Computed values

15R-zinc sulphide, O_S center, 3a (0, 0, 0.58), allowed μ_i giving the lowest defect ΔH_f
functional: r2SCAN with HSE06 band edges
formation energy with Fermi level at valence band top (charge 0): 0.63 eV
formation energy with Fermi level at valence band top (charge -1): 4.25 eV
formation energy with Fermi level at valence band top (charge -2): 7.88 eV

sphalerite zinc telluride, In_Zn center, optimal growth conditions for forming the defect
functional: r2SCAN+rVV10 with HSE06 band edges
formation energy with Fermi level at valence band top (charge +1): -0.61 eV
formation energy with Fermi level at valence band top (charge -1): 3.15 eV

BaAs2 in P21/c, Ba vacancy, site 2a at 0 0 0, in the growth that favours it most
functional: r2SCAN+rVV10 with HSE06 band edges
remark: The perfect crystal gains by a distortion that a defect or a carrier set off in another calculation, so it is probably unstable at 0 K, and these numbers are for the undistorted form
formation energy with Fermi level at valence band top (charge -2): 2.00 eV

HgCuSCl in Pmma, V_Cl center, 2e (0.25, 0, 0.06), under optimal growth conditions for forming this defect
functional: r2SCAN+rVV10 with HSE06 band edges
formation energy with Fermi level at valence band top (charge +1): 0.17 eV
formation energy with Fermi level at valence band top (charge -1): 2.15 eV